Calculated properties

When H2 adsorbed on a full inhibitor layer of methanesulfonic acid (bound by MeSO3H → CH3SO3* + ½ H2; 5.6 per nm²) on pristine TiN(100) (1.78 nm² of surface per supercell) is calculated with r2SCAN+rVV10, the shortest hydrogen–oxygen distance, from the molecule to the surface is 2.54 Å and the Bader charge of the adsorbate is 0.00 e.
We ran r2SCAN+rVV10 on H2 adsorbed on a full inhibitor layer of (dimethylamino)dimethyl(octyl)silane (bound by SiMe2(nOct)(NMe2) + H* → SiC10H23* + C2H7N; 0.7 per nm²) on SiOCH, modeled as methylated amorphous SiO2 with 2.8 Si-CH3 and 1.4 OH per nm² (1.45 nm² of surface per supercell) (remark: one patch of a glass that a learned potential made; the slab may have a lower form) and found that its shortest hydrogen–oxygen distance, from the molecule to the surface is 2.61 Å and its Bader charge of the adsorbate is 0.00 e.
We ran r2SCAN+rVV10 on H2 adsorbed on a full inhibitor layer of HCOOH (bound by HCOOH → CHO2* + ½ H2; 7.2 per nm²) on bare Mo(110) slab (1.54 nm² of surface per supercell) and found that its shortest hydrogen–oxygen distance, from the molecule to the surface is 2.59 Å and its Bader charge of the adsorbate is 0.00 e.
We ran r2SCAN+rVV10 on H2 adsorbed on a full inhibitor layer of trimethoxy(phenyl)silane (bound by SiPh(OMe)3 + H* → SiC8H11O2* + CH4O; 1.8 per nm²) on amorphous Al2O3 film surface with an areal OH density of 7.2/nm² (1.11 nm² of surface per supercell) (remark: one patch of a glass that a learned potential made; the slab has a lower form) and found that its shortest hydrogen–oxygen distance, from the molecule to the surface is 2.57 Å and its Bader charge of the adsorbate is 0.00 e.
When tricarbonyl(trimethylenemethane)ruthenium adsorbed on a full inhibitor layer of aniline (bound by aniline → C6H6N* + ½ H2; 3.5 per nm²), less one molecule per cell, on tungsten (110) surface with an ordered (2×1) oxygen adlayer in three-fold hollows at half-monolayer coverage (1.70 nm² of surface per supercell) is calculated with r2SCAN+rVV10, the shortest hydrogen–oxygen distance, from the molecule to the surface is 2.40 Å, the height of the precursor's Ru relative to the undisturbed layer's topmost non-H atom is 0.3 Å and the Bader charge of the adsorbate is -0.02 e.
We ran r2SCAN+rVV10 on H2 adsorbed on amorphous Ta2O5 surface with 4.7 OH groups per nm² on which MoCl5 has dissociated into adsorbed MoCl4 and Cl (one O atom moves from the surface to Mo as the product relaxes) (1.27 nm² of surface per supercell) (remark: one patch of a glass that a learned potential made; the precursor's own reaction is doubtful; the slab has a lower form) and found that its shortest hydrogen–oxygen distance, from the molecule to the surface is 2.77 Å.
When H2 adsorbed on Cu2O(100) with 5.6 bridging OH per nm² (a model of copper's native oxide), carrying the product of O-H* + Ru(EtCp)(NC4H4) → O-Ru(EtCp)* + pyrrole (1.43 nm² of surface per supercell) is calculated with r2SCAN+rVV10 (remark: the precursor's own reaction is doubtful), the shortest hydrogen–oxygen distance, from the molecule to the surface is 2.46 Å and the Bader charge of the adsorbate is -0.01 e.